We ran r2SCAN+rVV10 on PtMoSe$_{4}$ (P2/m, no. 10) and found that its mean atomic volume is 21.5 Å3/atom.
When ordered Ge$_{0.5}$Si$_{0.5}$O$_{2}$ (P2, no. 3) (-1.5% uniaxial strain along [001], other dimensions held) is calculated with mBJ, the calculated E$_{g}$ (direct) is 6.971 eV.